compound, space group, case, method, remark, result
indium gallium aluminum arsenide InGa₃Al₂As₆, P1, "substitutional tin impurity at the arsenic site (Sn_{As}) (site 6 of 6), 1 in 12", rSCAN, doubtful: it includes the strain energy of another functional's geometry, substitutional energy 2.39 eV
intermetallic Ba₂In₃Ga₄Sn, P4̄m2, "neutral vacancy on the gallium sublattice (V_{Ga}) (site 3 of 3), 30-atom cell, from the pure elements", HSE06, doubtful: it includes the strain energy of another functional's geometry, formation energy 0.75 eV